According to optB88-vdW//rev-vdW-DF2, C2H2* on Co/Si-terminated CoSi(100) (remark: the same calculation in rev-vdW-DF2 missed its lab check) has an adsorption energy, with more negative values meaning stronger binding of -1.93 eV and a formation energy with CH4(g) and H2(g) as reference states of 2.50 eV. At the vdW-DF2 level, CH2 on unpassivated, bare Co(0001) (molecularly adsorbed at 1.19 per nm²) (remark: the same calculation in r2SCAN+rVV10 missed its lab check) shows an E_ad (negative values indicate attraction to the surface) of -3.37 eV. According to rev-vdW-DF2//r²SCAN+rVV10, EtSH adsorbed on bare β-Ga2O3(010) (molecularly adsorbed at 0.73 per nm²) (remark: not checked against measurements; the surface is metastable, as it has a lower form; at best metastable, as a reacted form is lower in r2SCAN+rVV10) has an E_ad (negative values indicate attraction to the surface) of -1.49 eV. According to RPA@PBEsol//r²SCAN+rVV10, SiH4 on hydroxylated monoclinic ZrO2(-111) with 4.5 bridging OH per nm² (molecularly adsorbed at 0.75 per nm²) (remark: not checked against measurements; a bond of the surface opens) has an E_ad (negative values indicate attraction to the surface) of -0.53 eV.